First-principles data

rVV10 predicts that BF2 [P21/c, no. 14] (pressure: 2 GPa) (remark: without LO-TO splitting) has a highest zone-center phonon frequency of 1374 cm-1.
DFT-r2SCAN gives Sb4AlN5 [R3m, no. 160] (fixed In4AlN5 cell) (remark: without LO-TO splitting) a highest zone-center phonon frequency of 701 cm-1.
DFT-HSE06 predicts that InGeSb2 [R-3m] (on the lattice of InSnSb2) (remark: without LO-TO splitting) has a highest zone-center phonon frequency of 114 cm-1.
DFT-PBEsol predicts that Ba2Ca2As2O [I4/mmm, no. 139] (remark: without LO-TO splitting) has a highest zone-center phonon frequency of 326 cm-1.
DFT-HSE06 predicts that CaZnGa2 [R-3m, no. 166] (remark: without LO-TO splitting) has a highest zone-center phonon frequency of 207 cm-1.
DFT-r2SCAN gives La4N2Te3 [C2/c, no. 15] (fixed La4N2Se3 cell) (remark: without LO-TO splitting) a highest zone-center phonon frequency of 533 cm-1.
MACE-MPA-0+D3(BJ) (machine-learned potential) gives Ba3Sn2O7 [Cmmm, no. 65] (remark: without LO-TO splitting) a highest zone-center phonon frequency of 665 cm-1.
DFT-HSE06 gives Ti3TaIn2 [P4/mmm, no. 123] (pressure: 5 GPa) (remark: without LO-TO splitting) a highest zone-center phonon frequency of 268 cm-1.